Computed values

compound, space group, theory, result
BiCoSc4, "C2/c, No. 15", r²SCAN, density of states at the Fermi level 0.49 per eV per atom
NbTi3O8, "C2/m, No. 12", HSE, "calculated smallest direct band-gap energy E_g,dir 1.10 eV"
VAgS2, "P-6m2, No. 187", r²SCAN, m_e* (DOS) 1.1 m_0; 300 K effective density of conduction-band states N_C 2.8e+19 per cm³; energy separation to the next conduction band of the same spin 0.84 eV; hole effective mass m_p* 1.7 m_0; hole density-of-states effective mass 5.1 m_0; N_v at 300 K 2.9e+20 per cm³
AlAg2Ca6, "Fmmm, No. 69", r²SCAN, mean net atomic charge of Ca from Bader analysis 1.17 e; mean net atomic charge of Ag from Bader analysis -2.36 e; mean net atomic charge of Al from Bader analysis -2.26 e